Relaxed structures from a DFT study of Al on Ga's site next to a vacancy of Ga in InGaZnO4 (P2/m)

They can include metastable forms and reference structures, such as a clean host or a free molecule. Learned potentials proposed many of the starting structures, and made any amorphous part.

A periodic cell (AlGa22In24O96Zn24, charge -3), relaxed in HSE06:
167
Lattice="-6.6269 -7.6318 8.5523 -6.6422 7.5823 -8.6074 -3.3892 -9.5682 -8.6349" pbc="T T T"
Zn -10.004 -1.967 -17.103
O -9.957 -2.255 -15.131
Ga -8.352 -2.947 -14.733
O -13.32 -5.782 -12.83
O -6.703 -5.776 -12.781
O -8.349 -2.933 -12.788
O -9.994 -5.752 -12.707
O -11.658 -2.921 -12.68
O -8.312 2.81 -12.679
O -10.012 -0.079 -12.632
In -11.669 -4.821 -11.694
In -8.36 -4.813 -11.679
In -6.695 -1.959 -11.672
In -10.009 -1.936 -11.7
In -8.387 0.872 -11.709
O -11.662 -6.734 -10.711
O -6.73 -3.861 -10.665
O -8.389 -6.704 -10.559
O -5.155 -6.666 -10.571
O -10.006 -3.854 -10.552
O -8.323 -1.045 -10.629
Zn -11.682 -6.757 -8.711
Zn -6.693 -3.842 -8.687
Zn -8.348 -0.994 -8.676
Ga -6.75 -9.606 -8.618
Ga -8.369 -6.747 -8.603
Ga -10.027 -3.879 -8.615
Ga -5.031 -0.978 -8.592
Ga -6.692 1.865 -8.609
O -13.324 -7.805 -8.541
O -6.802 -7.75 -8.473
Ga -14.977 -6.748 -8.538
Zn -5 -6.697 -8.447
O -8.407 -4.847 -8.404
O -10.069 -1.992 -8.378
O -6.721 3.74 -8.402
O -9.973 -7.678 -8.34
O -11.625 -4.807 -8.323
O -4.977 -4.653 -8.31
O -6.629 -1.893 -8.276
O -8.295 0.952 -8.275
O -14.812 -6.656 -6.679
O -13.372 -9.667 -6.486
O -6.755 -9.611 -6.455
O -8.417 -6.759 -6.473
O -5.267 -6.442 -6.478
O -10.045 -3.906 -6.456
O -11.594 -6.713 -6.367
O -3.479 -3.865 -6.371
O -13.25 -3.823 -6.354
O -11.696 -1.005 -6.424
O -5.051 -0.978 -6.42
O -6.7 1.857 -6.435
O -8.366 4.678 -6.449
O -9.959 -9.559 -6.343
O -6.593 -3.777 -6.317
O -8.272 -0.948 -6.332
O -9.941 1.882 -6.303
O -4.877 4.723 -6.324
Ga -8.345 -10.534 -6.155
Ga -9.999 -7.676 -6.162
Ga -11.661 -4.833 -6.176
Al -5.044 -4.752 -6.162
Zn -11.674 -10.566 -6.098
Zn -5.02 -10.5 -6.058
Zn -13.37 -7.716 -6.107
Zn -6.647 -7.656 -6.066
Zn -8.299 -4.821 -6.1
Zn -9.997 -1.96 -6.081
Ga -6.649 -1.914 -6.149
Ga -8.308 0.939 -6.14
Zn -6.637 3.815 -6.061
Zn -3.347 -1.936 -6.045
Zn -4.988 0.953 -6.033
O -5.025 -4.766 -4.259
O -8.346 -10.532 -4.213
O -10.002 -7.676 -4.215
O -11.654 -4.838 -4.23
O -13.295 -1.968 -4.201
O -6.657 -1.923 -4.203
O -8.292 0.93 -4.203
O -11.65 -10.539 -4.108
O -13.288 -7.686 -4.113
O -6.681 -7.664 -4.076
O -8.307 -4.803 -4.106
O -9.963 -1.947 -4.097
O -3.307 -1.895 -4.057
O -4.955 0.969 -4.052
O -9.99 -13.437 -3.992
O -11.644 0.944 -3.969
In -4.989 -6.701 -3.152
In -11.669 -12.45 -3.069
In -8.333 -12.42 -3.074
In -10.002 -9.573 -3.124
In -6.675 -9.559 -3.072
In -11.664 -6.729 -3.111
In -8.324 -6.716 -3.083
In -13.312 -3.882 -3.117
In -9.98 -3.869 -3.12
In -6.649 -3.856 -3.114
In -3.356 -3.833 -3.112
In -8.301 -0.996 -3.109
In -4.989 -0.968 -3.079
In -9.938 1.877 -3.055
In -6.63 1.893 -3.069
In -11.63 -1.008 -3.036
In -1.671 -0.966 -2.989
In -3.314 1.902 -2.977
O -6.687 -11.46 -2.077
O -8.37 -8.635 -2.087
O -10.01 -5.783 -2.108
O -3.39 -5.688 -2.055
O -11.647 -2.973 -2.112
O -5.028 -2.888 -2.088
O -6.664 -0.038 -2.082
O -8.187 -14.238 -1.953
O -10.007 -11.43 -2.006
O -11.644 -8.623 -1.977
O -13.318 -5.79 -1.991
O -6.642 -5.75 -1.993
O -8.302 -2.911 -1.987
O -9.898 -0.065 -2.007
O -5.059 -8.619 -1.917
O -1.694 -2.905 -1.936
O -3.372 -0.032 -1.935
O -9.924 -15.236 -0.263
Zn -6.701 -11.457 -0.082
Ga -10.016 -11.433 -0.067
Zn -8.32 -8.594 -0.1
Zn -9.955 -5.771 -0.116
Zn -3.369 -5.727 -0.096
Zn -11.603 -2.926 -0.115
Zn -5.002 -2.898 -0.102
Ga -9.921 -0.08 -0.053
Zn -6.634 -0.035 -0.097
Ga -5.04 -8.594 -0.008
Ga -6.667 -5.764 -0.037
Ga -8.296 -2.93 -0.039
Ga -1.706 -2.871 0.015
O -8.431 -12.362 0.105
O -1.787 -1.016 0.146
O -10.041 -9.557 0.194
O -11.696 -6.727 0.158
O -8.257 -6.671 0.227
O -5.067 -6.719 0.198
O -6.698 -3.895 0.158
O -8.314 -1.061 0.187
O -11.471 -1.021 0.152
O -6.632 -9.516 0.326
O -9.884 -3.847 0.274
O -3.309 -3.803 0.331
O -4.958 -0.977 0.328
O -6.706 -5.773 2.168
O -8.303 -2.946 2.173
O -8.252 -8.54 2.278
O -9.868 -5.734 2.261
O -4.945 -2.857 2.309
Zn -8.391 -12.454 2.489
Ga -6.644 -9.537 2.469
Ga -9.907 -3.853 2.471
Ga -3.316 -3.811 2.481
Ga -8.271 -6.684 2.591
Zn -5.018 -6.67 2.661
Zn -6.63 -3.869 2.669
O -8.29 -6.68 4.496
In -6.596 -5.706 5.949
O -6.658 -7.751 6.594

A periodic cell (AlGa22In24O96Zn24, net moment 1 μB), relaxed in HSE06:
167
Lattice="-6.6269 -7.6318 8.5523 -6.6422 7.5823 -8.6074 -3.3892 -9.5682 -8.6349" pbc="T T T"
Zn -10.022 -1.915 -17.081
O -9.975 -2.185 -15.064
Ga -8.39 -2.953 -14.729
O -9.355 0.35 -13.519
O -13.316 -5.799 -12.869
O -6.687 -5.787 -12.774
O -8.374 -2.932 -12.76
O -10.016 -5.783 -12.701
O -11.63 -2.924 -12.654
O -8.267 2.824 -12.67
In -11.689 -4.871 -11.692
In -8.344 -4.868 -11.696
In -6.683 -1.972 -11.675
In -9.997 -2.119 -11.572
In -8.202 0.962 -11.565
O -11.719 -6.777 -10.685
O -6.748 -3.861 -10.669
O -8.428 -0.982 -10.745
O -8.386 -6.732 -10.56
O -10.017 -3.963 -10.524
Zn -11.729 -6.756 -8.7
Zn -6.695 -3.854 -8.678
Zn -8.349 -0.998 -8.7
Ga -13.371 -9.586 -8.627
Ga -8.378 -6.758 -8.606
Ga -10.023 -3.91 -8.576
Ga -11.658 -1.025 -8.631
Ga -5.019 -1.005 -8.593
Ga -6.656 1.87 -8.561
O -6.803 -7.751 -8.475
Zn -4.978 -6.735 -8.485
O -10.056 -2.011 -8.499
O -8.407 -4.868 -8.388
O -4.978 -4.71 -8.404
O -8.278 0.944 -8.372
O -6.711 3.748 -8.392
O -13.537 -7.658 -8.335
O -10.011 -7.658 -8.319
O -11.637 -4.822 -8.292
O -6.646 -1.893 -8.332
O -13.39 -9.665 -6.463
O -8.427 -6.764 -6.454
O -5.201 -6.552 -6.48
O -10.054 -3.872 -6.47
O -11.681 -1.032 -6.504
O -6.711 1.839 -6.464
O -8.37 4.68 -6.469
O -9.971 -9.563 -6.356
O -6.746 -9.613 -6.44
O -11.644 -6.715 -6.352
O -3.443 -3.861 -6.433
O -13.274 -3.834 -6.374
O -5.059 -1.004 -6.449
O -8.287 -0.949 -6.373
O -9.926 1.866 -6.351
O -6.636 -3.766 -6.346
O -4.895 4.729 -6.288
Ga -8.343 -10.525 -6.188
Ga -10.012 -7.683 -6.171
Ga -11.654 -4.821 -6.168
Zn -11.671 -10.569 -6.072
Zn -5.023 -10.506 -6.066
Zn -13.317 -7.768 -6.068
Zn -6.667 -7.668 -6.082
Zn -8.32 -4.823 -6.099
Ga -5.054 -4.803 -6.137
Ga -6.665 -1.91 -6.145
Zn -3.346 -1.918 -6.061
Ga -8.304 0.923 -6.139
Zn -6.649 3.803 -6.058
O -15.224 -6.887 -5.954
Zn -9.987 -1.946 -6.029
Zn -4.986 0.936 -6.042
O -8.342 -10.513 -4.235
O -9.996 -7.685 -4.221
O -11.634 -4.815 -4.234
O -5.027 -4.792 -4.169
O -13.267 -1.947 -4.211
O -6.672 -1.907 -4.201
O -8.287 0.916 -4.21
O -10.011 -13.414 -4.075
O -11.628 -10.558 -4.08
O -13.246 -7.674 -4.082
O -6.631 -7.634 -4.062
O -8.308 -4.777 -4.104
O -9.96 -1.899 -4.059
O -3.298 -1.913 -4.077
O -4.964 0.956 -4.064
O -11.625 0.915 -4.047
In -8.338 -12.418 -3.196
In -9.936 1.866 -3.151
In -9.989 -9.589 -3.091
In -6.678 -9.568 -3.103
In -11.603 -6.722 -3.101
In -8.345 -6.705 -3.117
In -13.266 -3.835 -3.111
In -9.97 -3.842 -3.094
In -6.682 -3.804 -3.089
In -3.337 -3.829 -3.103
In -4.985 -0.973 -3.088
In -11.659 -12.463 -3.022
In -5.127 -6.618 -2.985
In -11.625 -0.978 -2.989
In -8.309 -0.968 -3.046
In -1.665 -0.966 -2.999
In -6.631 1.876 -3.046
In -3.312 1.882 -3.004
O -3.361 -5.829 -2.161
O -11.724 -14.363 -2.056
O -8.243 -14.27 -2.058
O -6.715 -11.492 -2.094
O -8.341 -8.62 -2.107
O -9.988 -5.764 -2.1
O -11.631 -2.934 -2.091
O -5.011 -2.901 -2.089
O -6.654 -0.041 -2.063
O -9.92 -11.486 -1.976
O -11.639 -8.633 -1.981
O -4.937 -8.559 -2.039
O -13.228 -5.74 -1.967
O -8.313 -2.873 -1.956
O -3.357 -0.041 -1.957
O -6.726 -5.702 -1.94
O -1.683 -2.912 -1.946
O -9.924 0.033 -1.94
Al -8.366 -14.34 -0.29
O -9.835 -15.189 -0.051
Zn -6.703 -11.498 -0.108
Zn -8.315 -8.611 -0.115
Zn -9.962 -5.761 -0.106
Zn -3.353 -5.747 -0.111
Zn -11.61 -2.908 -0.094
Zn -5.002 -2.885 -0.102
Zn -6.646 -0.028 -0.076
Ga -9.991 -11.508 -0.036
Ga -6.694 -5.741 0.019
Ga -8.326 -2.887 -0.001
Ga -1.692 -2.865 0.012
Ga -3.35 -0.035 -0.004
O -5.07 -6.726 0.097
O -1.768 -1.004 0.139
O -10.021 -9.61 0.168
O -6.603 -9.545 0.217
O -11.677 -6.749 0.163
O -6.713 -3.861 0.188
O -11.512 -0.994 0.199
O -8.364 -1 0.194
O -8.394 -12.611 0.269
O -8.273 -6.687 0.289
O -9.904 -3.836 0.282
O -3.301 -3.825 0.278
O -4.951 -0.962 0.325
O -6.678 -5.779 2.129
O -8.331 -2.924 2.148
O -8.231 -8.576 2.233
O -9.882 -5.728 2.257
O -4.928 -2.852 2.291
Ga -3.312 -3.82 2.43
Zn -8.381 -12.356 2.504
Ga -6.632 -9.536 2.474
Ga -8.279 -6.698 2.488
Ga -9.92 -3.852 2.473
Zn -4.997 -6.694 2.594
Zn -6.64 -3.844 2.578
O -8.282 -6.699 4.417
In -6.646 -5.74 5.662
O -6.665 -7.677 6.576

A periodic cell (AlGa22In24O96Zn24, charge -1), relaxed in HSE06:
167
Lattice="-6.6269 -7.6318 8.5523 -6.6422 7.5823 -8.6074 -3.3892 -9.5682 -8.6349" pbc="T T T"
Zn -10.023 -1.924 -17.082
O -9.977 -2.241 -15.088
Ga -8.37 -2.956 -14.755
O -9.452 0.254 -13.181
O -13.307 -5.781 -12.866
O -6.687 -5.78 -12.776
O -8.328 -2.935 -12.792
O -10.012 -5.766 -12.7
O -11.633 -2.911 -12.677
O -8.256 2.884 -12.635
In -11.673 -4.84 -11.677
In -8.345 -4.842 -11.69
In -9.955 -2.025 -11.723
In -6.662 -1.961 -11.653
In -8.224 0.956 -11.614
O -11.718 -6.762 -10.686
O -6.735 -3.859 -10.664
O -8.391 -1.006 -10.713
O -8.395 -6.719 -10.564
O -10.004 -3.885 -10.564
Zn -11.756 -6.755 -8.687
Zn -6.697 -3.845 -8.673
Ga -11.648 -1.025 -8.665
Zn -8.344 -0.997 -8.71
Ga -13.364 -9.58 -8.623
Ga -8.403 -6.749 -8.606
Ga -10.029 -3.889 -8.616
Ga -4.999 -1.006 -8.581
Ga -6.655 1.867 -8.566
O -6.827 -7.746 -8.481
Zn -4.993 -6.732 -8.485
O -10.053 -1.999 -8.452
O -8.419 -4.855 -8.408
O -4.975 -4.7 -8.404
O -6.708 3.747 -8.393
O -13.561 -7.661 -8.343
O -10.032 -7.657 -8.329
O -11.628 -4.815 -8.323
O -6.632 -1.882 -8.322
O -8.278 0.947 -8.332
O -13.387 -9.643 -6.484
O -6.763 -9.61 -6.456
O -8.461 -6.756 -6.47
O -5.245 -6.536 -6.494
O -10.067 -3.886 -6.464
O -11.7 -1.052 -6.483
O -6.698 1.844 -6.457
O -8.369 4.676 -6.472
O -9.98 -9.554 -6.353
O -11.693 -6.719 -6.361
O -13.301 -3.864 -6.388
O -3.418 -3.881 -6.445
O -6.645 -3.762 -6.362
O -5.04 -1.01 -6.44
O -8.281 -0.95 -6.359
O -9.929 1.869 -6.329
O -4.882 4.719 -6.306
Ga -8.357 -10.52 -6.182
Ga -10.053 -7.671 -6.167
Ga -11.671 -4.829 -6.168
Ga -5.05 -4.788 -6.165
Ga -8.301 0.927 -6.154
Zn -11.683 -10.551 -6.066
Zn -5.042 -10.505 -6.079
Zn -6.701 -7.664 -6.097
Zn -8.332 -4.817 -6.104
Zn -9.993 -1.953 -6.053
Ga -6.66 -1.905 -6.148
Zn -3.321 -1.943 -6.058
Zn -6.643 3.808 -6.057
Zn -13.487 -7.726 -6.026
Zn -4.975 0.935 -6.048
O -15.373 -6.976 -5.857
O -8.333 -10.507 -4.232
O -9.981 -7.675 -4.22
O -11.629 -4.813 -4.227
O -5.007 -4.754 -4.203
O -13.264 -1.954 -4.198
O -6.662 -1.911 -4.202
O -8.28 0.923 -4.215
O -10.006 -13.412 -4.063
O -11.614 -10.557 -4.074
O -13.195 -7.691 -4.061
O -6.622 -7.641 -4.087
O -8.291 -4.778 -4.108
O -9.953 -1.901 -4.068
O -3.293 -1.902 -4.074
O -4.963 0.966 -4.068
O -11.625 0.918 -4.046
In -8.329 -12.41 -3.189
In -9.931 1.874 -3.161
In -9.973 -9.582 -3.09
In -6.654 -9.555 -3.088
In -11.593 -6.719 -3.092
In -8.31 -6.702 -3.113
In -5.022 -6.63 -3.139
In -13.261 -3.837 -3.084
In -9.96 -3.844 -3.108
In -6.66 -3.816 -3.086
In -3.323 -3.815 -3.079
In -8.303 -0.968 -3.058
In -4.983 -0.966 -3.096
In -6.635 1.889 -3.051
In -11.651 -12.456 -3.018
In -11.616 -0.978 -2.997
In -1.662 -0.963 -2.994
In -3.316 1.892 -3.006
O -11.737 -14.354 -2.057
O -8.235 -14.267 -2.063
O -6.71 -11.482 -2.086
O -8.325 -8.615 -2.108
O -4.896 -8.536 -2.072
O -9.967 -5.762 -2.101
O -3.369 -5.779 -2.122
O -11.614 -2.934 -2.089
O -5.006 -2.885 -2.086
O -6.653 -0.034 -2.072
O -9.908 -11.481 -1.966
O -11.604 -8.635 -1.962
O -13.233 -5.753 -1.961
O -6.652 -5.729 -1.98
O -8.301 -2.877 -1.965
O -3.361 -0.031 -1.957
O -1.677 -2.887 -1.921
O -9.913 0.037 -1.945
Al -8.384 -14.355 -0.294
O -9.867 -15.203 -0.126
Zn -6.715 -11.509 -0.081
Zn -8.297 -8.613 -0.112
Zn -9.946 -5.764 -0.109
Zn -3.356 -5.744 -0.119
Zn -11.6 -2.914 -0.092
Zn -5.003 -2.885 -0.1
Zn -6.653 -0.023 -0.083
Ga -9.973 -11.514 -0.017
Ga -6.67 -5.753 -0.024
Ga -8.317 -2.89 -0.009
Ga -1.694 -2.861 0.027
Ga -3.366 -0.031 -0.004
O -5.06 -6.738 0.146
O -1.784 -0.997 0.146
O -10.001 -9.611 0.182
O -6.586 -9.548 0.181
O -11.666 -6.746 0.172
O -6.709 -3.875 0.168
O -11.502 -0.998 0.187
O -8.36 -1.005 0.185
O -8.399 -12.639 0.267
O -8.251 -6.686 0.265
O -9.89 -3.841 0.279
O -3.306 -3.82 0.295
O -4.966 -0.962 0.321
O -6.679 -5.772 2.134
O -8.322 -2.915 2.148
O -8.215 -8.578 2.23
O -9.863 -5.733 2.255
O -4.935 -2.847 2.295
Ga -3.316 -3.819 2.435
Ga -6.634 -9.571 2.493
Ga -8.26 -6.701 2.498
Ga -9.907 -3.855 2.472
Zn -8.429 -12.546 2.565
Zn -5.003 -6.709 2.583
Zn -6.64 -3.849 2.589
O -8.278 -6.697 4.427
In -6.641 -5.738 5.691
O -6.657 -7.69 6.575

A periodic cell (AlGa22In24O96Zn24, charge -2, net moment 1 μB), relaxed in HSE06:
167
Lattice="-6.6269 -7.6318 8.5523 -6.6422 7.5823 -8.6074 -3.3892 -9.5682 -8.6349" pbc="T T T"
Zn -10.026 -1.928 -17.083
O -9.979 -2.24 -15.089
Ga -8.374 -2.952 -14.748
O -9.427 0.268 -13.22
O -13.311 -5.782 -12.863
O -6.69 -5.78 -12.773
O -8.332 -2.935 -12.788
O -10.014 -5.768 -12.698
O -11.639 -2.916 -12.674
O -8.26 2.888 -12.634
In -11.677 -4.842 -11.673
In -8.349 -4.842 -11.687
In -9.966 -2.024 -11.711
In -6.667 -1.962 -11.649
In -8.229 0.953 -11.622
O -11.721 -6.765 -10.685
O -6.739 -3.861 -10.66
O -8.395 -1.004 -10.709
O -8.397 -6.72 -10.562
O -10.007 -3.888 -10.559
Zn -11.757 -6.757 -8.687
Zn -6.699 -3.846 -8.668
Zn -8.348 -0.997 -8.706
Ga -13.367 -9.58 -8.624
Ga -8.403 -6.752 -8.604
Ga -10.03 -3.892 -8.611
Ga -5.003 -1.007 -8.577
Ga -6.658 1.867 -8.565
O -6.827 -7.749 -8.481
Zn -4.997 -6.734 -8.485
O -8.42 -4.859 -8.405
O -4.977 -4.704 -8.408
O -10.054 -2.003 -8.44
O -6.71 3.748 -8.388
O -13.561 -7.663 -8.348
O -10.033 -7.66 -8.329
O -11.63 -4.818 -8.321
O -6.635 -1.884 -8.317
O -8.279 0.947 -8.321
O -13.389 -9.644 -6.483
O -6.765 -9.611 -6.457
O -8.46 -6.76 -6.471
O -5.246 -6.54 -6.496
O -10.068 -3.892 -6.462
O -11.7 -1.052 -6.478
O -6.698 1.847 -6.452
O -8.37 4.677 -6.468
O -9.982 -9.556 -6.353
O -11.69 -6.723 -6.363
O -13.302 -3.872 -6.384
O -3.419 -3.886 -6.446
O -6.644 -3.766 -6.362
O -8.281 -0.952 -6.355
O -5.043 -1.011 -6.437
O -9.93 1.871 -6.324
O -4.885 4.723 -6.303
Ga -8.359 -10.521 -6.179
Ga -10.052 -7.674 -6.163
Ga -11.672 -4.833 -6.164
Ga -5.05 -4.793 -6.156
Ga -8.302 0.926 -6.154
Zn -11.686 -10.551 -6.062
Zn -5.043 -10.504 -6.073
Zn -6.701 -7.666 -6.089
Zn -8.333 -4.82 -6.101
Zn -9.992 -1.956 -6.055
Ga -6.662 -1.909 -6.145
Zn -3.326 -1.947 -6.055
Zn -6.644 3.808 -6.055
Zn -13.472 -7.724 -6.027
Zn -4.978 0.934 -6.045
O -15.336 -6.96 -5.892
O -8.338 -10.51 -4.23
O -9.985 -7.678 -4.217
O -11.631 -4.817 -4.224
O -5.01 -4.756 -4.199
O -13.267 -1.955 -4.202
O -6.664 -1.914 -4.2
O -8.281 0.922 -4.214
O -10.01 -13.413 -4.061
O -11.619 -10.559 -4.072
O -13.191 -7.694 -4.06
O -6.632 -7.647 -4.084
O -8.294 -4.781 -4.106
O -9.955 -1.903 -4.069
O -3.297 -1.904 -4.072
O -4.964 0.964 -4.065
O -11.629 0.919 -4.047
In -8.333 -12.412 -3.184
In -9.934 1.872 -3.161
In -9.978 -9.583 -3.086
In -6.661 -9.559 -3.08
In -11.596 -6.72 -3.084
In -8.314 -6.704 -3.107
In -5.026 -6.64 -3.129
In -13.264 -3.838 -3.084
In -9.963 -3.845 -3.108
In -6.663 -3.819 -3.082
In -3.327 -3.818 -3.074
In -8.306 -0.971 -3.059
In -4.986 -0.969 -3.093
In -6.638 1.887 -3.051
In -11.655 -12.457 -3.013
In -11.62 -0.98 -3.003
In -1.665 -0.966 -2.997
In -3.32 1.89 -3.003
O -11.74 -14.356 -2.055
O -8.24 -14.271 -2.06
O -6.716 -11.486 -2.079
O -8.333 -8.618 -2.098
O -9.97 -5.762 -2.095
O -3.368 -5.781 -2.115
O -11.618 -2.934 -2.087
O -5.01 -2.885 -2.079
O -6.656 -0.035 -2.069
O -9.913 -11.483 -1.964
O -11.608 -8.637 -1.957
O -4.922 -8.552 -2.044
O -13.239 -5.754 -1.958
O -6.656 -5.731 -1.972
O -8.306 -2.878 -1.96
O -3.363 -0.033 -1.954
O -1.678 -2.886 -1.917
O -9.918 0.034 -1.945
Al -8.388 -14.358 -0.289
O -9.871 -15.207 -0.126
Zn -6.719 -11.514 -0.077
Zn -8.304 -8.615 -0.105
Zn -9.95 -5.765 -0.104
Zn -3.358 -5.746 -0.115
Zn -11.603 -2.914 -0.091
Zn -5.006 -2.888 -0.095
Zn -6.656 -0.025 -0.082
Ga -9.976 -11.516 -0.014
Ga -5.013 -8.611 -0.042
Ga -6.672 -5.753 -0.018
Ga -8.32 -2.89 -0.007
Ga -1.695 -2.861 0.029
Ga -3.368 -0.033 -0.002
O -1.785 -0.997 0.148
O -10.007 -9.615 0.187
O -6.599 -9.554 0.218
O -11.669 -6.747 0.176
O -5.063 -6.737 0.161
O -6.713 -3.874 0.176
O -11.504 -0.998 0.187
O -8.364 -1.005 0.188
O -8.404 -12.642 0.262
O -8.256 -6.686 0.274
O -9.894 -3.84 0.285
O -3.307 -3.819 0.301
O -4.968 -0.963 0.324
O -6.684 -5.771 2.141
O -8.225 -8.576 2.239
O -8.325 -2.914 2.153
O -9.869 -5.731 2.26
O -4.938 -2.848 2.297
Ga -3.317 -3.818 2.437
Ga -6.64 -9.573 2.481
Ga -8.266 -6.701 2.501
Ga -9.911 -3.853 2.476
Zn -8.421 -12.54 2.563
Zn -5.004 -6.707 2.58
Zn -6.643 -3.848 2.592
O -8.283 -6.696 4.43
In -6.645 -5.74 5.692
O -6.661 -7.692 6.575

A periodic cell (AlGa22In24O96Zn24, charge -1, net moment 2 μB), relaxed in HSE06:
167
Lattice="-6.6269 -7.6318 8.5523 -6.6422 7.5823 -8.6074 -3.3892 -9.5682 -8.6349" pbc="T T T"
Zn -9.997 -1.978 -17.152
O -9.943 -2.229 -15.151
Ga -8.331 -2.954 -14.73
O -13.346 -5.8 -12.818
O -6.672 -5.787 -12.756
O -8.349 -2.924 -12.802
O -9.988 -5.76 -12.706
O -11.646 -2.913 -12.711
O -8.324 2.807 -12.675
O -10.013 -0.066 -12.636
In -11.667 -4.826 -11.712
In -8.359 -4.815 -11.679
In -6.692 -1.952 -11.669
In -10.007 -1.939 -11.694
In -8.379 0.877 -11.673
O -11.676 -6.736 -10.712
O -6.731 -3.864 -10.668
O -8.37 -6.715 -10.563
O -10.014 -3.856 -10.569
O -8.329 -1.046 -10.634
Zn -11.693 -6.749 -8.716
Zn -6.708 -3.835 -8.679
Zn -8.346 -0.998 -8.672
Ga -6.738 -9.6 -8.623
O -13.4 -7.751 -8.585
Al -14.95 -6.727 -8.621
Ga -8.379 -6.738 -8.612
Ga -10.036 -3.876 -8.627
Ga -5.021 -0.986 -8.608
Ga -6.681 1.854 -8.601
O -6.781 -7.73 -8.47
Zn -5.01 -6.695 -8.545
O -8.421 -4.846 -8.421
O -4.983 -4.704 -8.415
O -10.069 -1.995 -8.394
O -6.71 3.734 -8.385
O -9.982 -7.67 -8.342
O -11.636 -4.801 -8.325
O -6.622 -1.891 -8.29
O -8.283 0.944 -8.276
O -14.819 -6.65 -6.773
O -13.378 -9.635 -6.523
O -6.749 -9.605 -6.472
O -8.413 -6.757 -6.485
O -5.202 -6.523 -6.545
O -10.058 -3.906 -6.46
O -3.413 -3.862 -6.465
O -9.959 -9.556 -6.357
O -11.624 -6.717 -6.388
O -6.63 -3.777 -6.361
O -11.7 -1.031 -6.44
O -5.041 -0.997 -6.424
O -6.692 1.847 -6.429
O -8.36 4.683 -6.436
O -13.276 -3.837 -6.349
O -8.272 -0.953 -6.332
O -9.929 1.887 -6.324
O -4.868 4.729 -6.306
Ga -8.346 -10.528 -6.165
Ga -10.009 -7.673 -6.181
Ga -11.668 -4.831 -6.182
Zn -11.674 -10.55 -6.107
Zn -5.019 -10.496 -6.077
Zn -13.389 -7.708 -6.104
Zn -6.663 -7.661 -6.082
Zn -8.328 -4.816 -6.098
Ga -5.025 -4.763 -6.123
Zn -9.993 -1.965 -6.079
Ga -6.65 -1.91 -6.149
Ga -8.3 0.933 -6.137
Zn -6.63 3.799 -6.06
Zn -3.339 -1.929 -6.043
Zn -4.983 0.937 -6.036
O -8.342 -10.53 -4.226
O -10.006 -7.666 -4.237
O -11.658 -4.833 -4.235
O -5.011 -4.781 -4.196
O -13.291 -1.948 -4.184
O -6.652 -1.936 -4.204
O -8.302 0.928 -4.198
O -11.656 -10.532 -4.117
O -13.307 -7.674 -4.127
O -6.657 -7.647 -4.105
O -8.297 -4.795 -4.107
O -9.96 -1.946 -4.093
O -3.303 -1.914 -4.052
O -10.003 -13.401 -4.047
O -11.618 0.913 -4.025
O -4.947 0.956 -4.05
In -11.663 -12.434 -3.056
In -8.341 -12.428 -3.069
In -9.999 -9.565 -3.142
In -6.678 -9.56 -3.1
In -11.663 -6.725 -3.12
In -8.326 -6.71 -3.111
In -4.991 -6.71 -3.086
In -13.306 -3.885 -3.116
In -9.978 -3.868 -3.118
In -6.657 -3.85 -3.08
In -3.344 -3.829 -3.053
In -8.299 -0.995 -3.109
In -4.989 -0.976 -3.08
In -6.632 1.885 -3.073
In -11.617 -1.014 -3.036
In -1.667 -0.967 -2.998
In -9.947 1.871 -3.042
In -3.313 1.892 -2.988
O -6.685 -11.466 -2.102
O -8.359 -8.622 -2.113
O -10.005 -5.783 -2.116
O -11.65 -2.961 -2.107
O -5.026 -2.885 -2.071
O -6.662 -0.041 -2.084
O -11.689 -14.358 -2.009
O -9.993 -11.433 -2.019
O -11.643 -8.619 -1.996
O -13.312 -5.785 -1.99
O -6.657 -5.759 -1.975
O -3.38 -5.699 -2.026
O -8.308 -2.903 -1.978
O -9.916 -0.059 -1.995
O -8.301 -14.306 -1.937
O -5.065 -8.627 -1.925
O -1.671 -2.884 -1.924
O -3.341 -0.029 -1.935
Ga -9.996 -11.462 -0.07
Zn -6.705 -11.463 -0.108
Zn -8.324 -8.6 -0.127
Zn -9.957 -5.772 -0.128
Zn -3.358 -5.729 -0.06
Zn -11.6 -2.943 -0.115
Zn -4.999 -2.89 -0.085
Zn -6.638 -0.033 -0.101
O -8.414 -12.455 0.025
Ga -5.046 -8.61 -0.004
Ga -6.671 -5.762 -0.027
Ga -8.309 -2.915 -0.032
Ga -1.689 -2.876 0.028
Ga -9.942 -0.051 -0.047
O -9.863 -15.213 0.07
O -10.035 -9.578 0.162
O -11.686 -6.738 0.158
O -5.071 -6.73 0.202
O -6.705 -3.888 0.171
O -11.498 -1.021 0.167
O -8.336 -1.038 0.183
O -1.749 -1 0.174
O -6.646 -9.532 0.315
O -8.261 -6.68 0.278
O -9.89 -3.851 0.275
O -3.296 -3.791 0.325
O -4.947 -0.959 0.317
O -6.692 -5.764 2.173
O -8.319 -2.925 2.157
O -8.252 -8.553 2.287
O -9.873 -5.729 2.277
O -4.933 -2.847 2.288
Zn -8.373 -12.465 2.509
Ga -6.652 -9.543 2.468
Ga -8.271 -6.687 2.516
Ga -9.901 -3.856 2.477
Ga -3.313 -3.81 2.483
Zn -4.998 -6.686 2.592
Zn -6.631 -3.841 2.6
O -8.268 -6.678 4.466
In -6.604 -5.721 5.658
O -6.648 -7.661 6.621
